Calculations on the electron-induced breakup of a free CH2FCN molecule into structurally rearranged CH2FC⁺, a neutral nitrogen atom and 2 outgoing electrons (parent molecule: fluoroacetonitrile) with r2SCAN-D4//ωB97X-D3(BJ) yield a thermochemical threshold at 0 K of 15.20 eV.
With r2SCAN on PBEsol geometries, we obtain for Si lattice sites left vacant at random in Ni1 Si1 (Pnma) (c = 3.1/100 per lattice site, or 6% relative to Si sites only) (remark: a cell changed shape, which a film might not allow) a density of states at the Fermi level of 0.26 states/(eV atom).
With r²SCAN, we obtain for an In atom (neighbours O at 2.07, 2.07, 2.11, 2.28, 2.39 and 2.48 Å; nearest metal Zn at 3.10 Å) in low-density amorphous InGaZnO4 (5.53 g/cm³) (defect-free, melt-quenched sample 8) (remark: not checked against measurements; a learned potential made the glass) an initial-state In 1s core-level binding energy shift relative to the In average in the defect-free film of -0.14 eV.
Calculations on the gas-phase dissociative ionization e⁻ + SiF(OMe)3 → SiF(OMe)2 + OCH3⁺ (rearranged) + 2 e⁻ with PBE0-D3(BJ)//ωB97X-D3(BJ) (remark: not checked against measurements) yield a thermochemical threshold at 0 K of 12.39 eV.
With r2SCAN+rVV10, we obtain for one Mg atom on defect-free freestanding single-layer 1H-WSe2 (remark: this method missed its lab check) a binding energy at the global-minimum site with respect to the free atom, positive if bound of 0.26 eV, a saddle-point energy for permeation relative to the free atom of 3.46 eV, an adsorption energy at the most stable site relative to bulk Mg, negative if more stable than the bulk of 1.55 eV and a ΔE_TS for passing through the sheet (ref. bulk Mg) of 5.27 eV.
With PBEsol ΔSCF on r2SCAN+rVV10 geometries, we obtain for a Hf atom (in Cl2HHfO; bonded to O and 2 Cl, and to 2 O of the surface) of the adsorbed product of the step O-HfCl3* + H2O → O-HfCl2(OH)* + HCl (earlier: HfCl4 binds at O-H and loses Cl as HCl) on hydroxylated α-cristobalite SiO2(101) (single silanols, 4.9 OH/nm²) (at a coverage of 0.61/nm²) (remark: not checked against measurements; the product may have lower forms; less sure for a transition metal in a compound) a Hf 4f7/2 XPS peak shift in binding energy, referenced to Hf with 4 bonded Cl neighbours in HfCl4 vapour of -0.97 eV.
Calculations on an intermediate of the gas-phase reaction C6H5NH2 + SiCl(OSiH3)3 → HCl + Si(OSiH3)3(NHC6H5) (singlet, whose only reacting bonds are the old H-N and the new Si-N; second reactant: a molecular model of a chloride; surface modeled: silica) with PBE0-D3(BJ)//ωB97X-D3(BJ) (remark: not checked against measurements) yield a ΔH(298 K) relative to separated reactants of 8.4 kJ/mol.
With r²SCAN, we obtain for cation-deficient wurtzite GaN with 2.08% of cation sites vacant to compensate Hf on 6.25% of cation sites (fully relaxed, single Ga44Hf3N48 SQS) (remark: the same calculation in r2SCAN+rVV10 missed its lab check) an in-plane optical dielectric constant (perpendicular to c) of 5.49 and an ε_∞,∥ of 5.65.
With r2SCAN+rVV10, we obtain for the ligand transfer F* + Si(CH3)4 → CH3* + SiF(CH3)3, which hands CH3 to a top Hf atom (originally bonded to 5 F and 3 O) on fluorinated monoclinic HfO2(-111), with 18.3 F per nm² (1.31 nm² cell) (remark: other bonds change too; the product has a lower form; the starting site has a lower form; the surface is metastable, as it has a lower form) a length of the newly formed C-Hf bond in the product of 2.19 Å.
Calculations on an N atom (in C9H17N2Zr; bonded to 2 C and Zr, and to Mo of the surface) of reacted ZrCp(NMe2)3 (split into C9H17N2Zr (on Mo and O) and C2H6N (on Mo)) on Mo(110), with half a layer of O in threefold hollows (2×1) (coverage 0.89 per nm²) with RPBE ΔSCF on r2SCAN+rVV10 geometries (remark: not checked against measurements; other products may be lower) yield a N 1s core-electron binding energy shift ΔCEBE relative to N with 2 C and Zr as bonded neighbours in ZrCp(NMe2)3 vapour, after adding the work function of the surface without the adsorbate of 0.63 eV.
With ωB97M-V//r2SCAN+rVV10, we obtain for the ligand transfer O* + NbF5 → O-NbF4* + F*, which hands F to a top Ga atom (originally bonded to 3 O) on adsorbate-free β-Ga2O3(010) (simulation cell with a 1.37 nm² cross-section parallel to the surface) (remark: not checked against measurements; a ligand has nearly transferred in the adsorbed state; the surface is metastable, as it has a lower form) an E_ads before reaction (negative = bound) of -3.60 eV.
Calculations on the band of the Ge-H stretch of GeH bonded to three Ge (2 modes per cell) at the reacting site after the step GeH4(g) → GeH3* + H* (at two bonded surface atoms (bare Ge and bare Ge)) on otherwise H-covered Ge(110) (1.4 nm² cell) with PBEsol (remark: the product may have lower forms) yield a mean bond length ⟨r⟩ of the stretching bonds of 1.553 Å.
With CCSD(T)//PBE0-D3(BJ), we obtain for the gas-phase reaction NCCHO → HCO + CN (remark: not checked against measurements; a large T1 diagnostic) a molar reaction enthalpy at 298 K of 428.2 kJ/mol.
With PBEsol, we obtain for Ruddlesden-Popper Sr2TiO4 with 2 Al for Ti and 1 O vacancy in 4 formula units (lowest arrangement found, stress-free, space group Cmmm, the ideal Ruddlesden-Popper cell's axes a ≤ b) (remark: not checked against measurements) a cell length a of 3.855 Å, a unit cell parameter b of 3.856 Å, a length of lattice vector c of 12.308 Å, a V/Z of 91.47 Å³ and a ⟨B–X–B⟩ angle (B = octahedral cation, X = bridging anion) of 180.0 degrees.
With rev-vdW-DF2, we obtain for the reaction of adsorbed N2H4 with adsorbed Cl to give adsorbed NH2NH and adsorbed HCl on Rh(111) pre-covered with 4.0 Cl atoms per nm² (1.01 nm² of surface per periodic cell) a N-H bond length in the transition state (breaking bond) of 3.74 Å, a d_TS(H-Cl), forming bond of 1.30 Å, an absolute value of the transition-state imaginary frequency, frozen slab of 175 cm-1, a net adsorbate charge at the transition state from Bader analysis of 0.00 e and a ΔZPE‡ (forward) of -0.17 eV.
Calculations on the reaction Si-H* + InMe3 → Si-InMe2* + CH4 (ligand exchange on a hydrogen-ended surface) on Si(100)-(2×1):H, one H per surface dimer atom (cell cross-section 1.18 nm² parallel to the surface) with transition-state theory on HSE06-D3(BJ)//r2SCAN+rVV10 (remark: not checked against measurements) yield a common logarithm of the barrier-crossing frequency per free site, in s⁻¹, from the gas at 1 Torr and 100 °C of -7.0, a common logarithm of the barrier-crossing frequency per free site, in s⁻¹, from the gas at 1 Torr and 200 °C of -5.5, a common logarithm of the barrier-crossing frequency per free site, in s⁻¹, from the gas at 1 Torr and 300 °C of -4.5, a common logarithm of the barrier-crossing frequency per free site, in s⁻¹, from the gas at 1 Torr and 400 °C of -3.8, a log10 of the rate constant in s⁻¹ from the adsorbed state at 100 °C of -1.9 and a log10 of the rate constant in s⁻¹ from the adsorbed state at 200 °C of 1.1.
Calculations on the etch step *Ga + *OH + HF(g) + HF(g) → *Ga-F + HF(g) + H2O(g) (HF turning OH into H2O, with a second HF as the proton's relay) on GaAs(110), with one OH on each top Ga and one H on each top As (simulation cell with a 1.35 nm² cross-section parallel to the surface) with RPBE//r2SCAN+rVV10 (remark: not checked against measurements; the surface is metastable, as it has a lower form) yield a total binding energy of the two co-adsorbed molecules before reaction (negative if bound) of -0.82 eV, a reaction energy from the separated reactants to the separated products of -0.45 eV, a reaction energy to the adsorbed products, referenced to the separated reactants, excluding desorption of -0.60 eV and an E_des of both gaseous products of 0.16 eV.
Calculations on a C atom (bonded to 3 H and C; one of 2 alike) of intact adsorbed acetylacetone (enol) on amorphous Al2O3 with 7.2 F per nm² (coverage 0.90 per nm²) with HSE06 ΔSCF on r2SCAN+rVV10 geometries (remark: not checked against measurements; one small patch, and a learned potential made the glass; the surface is metastable, as it has a lower form) yield a C 1s binding energy shift relative to C bonded to 3 H and C in gas-phase Hacac (1.50 Å from its heavy neighbor) of 0.72 eV.
Calculations on rutile TiO2 with 1 Ti replaced by In and 1 by Ta in a supercell of 8 formula units (lowest-energy configuration found, zero stress, space group P1) with DD-PBE0 on r2SCAN+rVV10 geometries (remark: not checked against measurements; functionals give different space groups) yield a calculated electronic band gap of 3.3 eV.
With RPBE//rev-vdW-DF2, we obtain for the elementary step SiH3N(CH3)2* → SiH2N(CH3)2* + H* on the Ni-terminated (100) surface of δ-Ni2Si (axes b < a < c) (remark: not checked against measurements) a surface reaction energy ΔE, each adsorbate in its own cell of -0.50 eV.
With harmonic transition-state theory on rev-vdW-DF2, we obtain for the reaction CH3CH* → CH2CH* + H* on Mo/N-terminated β-Mo2N(001) (remark: this method missed its lab check on barriers) a log10 of the forward rate constant in s⁻¹ at 200 °C of 9.0, a log10 of the forward rate constant in s⁻¹ at 300 °C of 9.7, a log10 of the forward rate constant in s⁻¹ at 400 °C of 10.2 and a log10 of the reverse rate constant in s⁻¹ at 300 °C, per site at unit coverages of 5.9.
With r2SCAN+rVV10, we obtain for one Mn atom on free-standing monolayer 1T-PtSe2 with one Se vacancy in the upper face (remark: this method missed its lab check; the top is a crossing of two electronic states) a saddle-point energy for permeation relative to the free atom of -2.39 eV, a ΔE_TS for passing through the sheet (ref. bulk Mn) of 1.07 eV and a saddle-point energy for permeation through the sheet, relative to an adatom on the pristine sheet of -0.32 eV.
With PBE0-D3(BJ)//ωB97X-D3(BJ), we obtain for the gas-phase abstraction CuCl + H → Cu + HCl (remark: the same calculation in ωB97M-V missed its lab check on transition metals' reaction enthalpies) a ΔH of reaction at 298 K of -70.1 kJ/mol.
With RPBE//rev-vdW-DF2, we obtain for splitting of chemisorbed Ti(CH3)Cl2 into adsorbed Ti(CH3)Cl and a chlorine adatom on Si-terminated C54-type TiSi2(111) (remark: a pose that displaces a surface atom is lower) an activation energy from the adsorbed reactant of 0.18 eV.